First-principles data

Hf5ScSi4 (201) surface (space group P4/m) | r²SCAN | surface energy 1.98 J/m2
ZnHgCa2S4 (103) surface (space group I-4) | r²SCAN | surface energy 0.44 J/m2
Pb5Zr3Ti2O15 (space group Cm), (010) surface | r²SCAN | surface energy 1.12 J/m2
chalcopyrite InCuTe2 (111) surface | r²SCAN (remark: may be polar) | surface energy 0.43 J/m2
Pt2OsTh3 (102) surface (space group Pnma) | r²SCAN | surface energy 1.14 J/m2
GaIn3O6 (12-32) surface (space group R-3) | r²SCAN | surface energy 1.40 J/m2
Al3RuY3Si2 (10-10) surface (space group P-62m) | r²SCAN | surface energy 1.46 J/m2
Pt2Sc5Sb (105) surface (space group I4/mcm) | r²SCAN | surface energy 1.22 J/m2
Rb2S3 (110) surface (space group Cmc21) | r2SCAN+rVV10 | surface energy 0.27 J/m2
Na4GaAl2Si3O12Br (space group Cc), (010) surface | r²SCAN | surface energy 1.01 J/m2
PbRhTe (space group P21/c), (100) surface | r²SCAN | surface energy 0.63 J/m2
PbCl2-type BaCl2 (011) surface | r2SCAN+rVV10 | surface energy 0.41 J/m2
Pd4Ti3 (114) surface (space group I4/mmm) | r²SCAN | surface energy 1.73 J/m2
Bi2CoZr6 (11-21) surface (space group P-62m), no spin | r²SCAN | surface energy 1.48 J/m2
AlNdCaO4 (100) surface (space group Cmcm) | r2SCAN+rVV10 | surface energy 1.67 J/m2
SnCoMn2 (103) surface (space group Imm2) | r²SCAN | surface energy 1.12 J/m2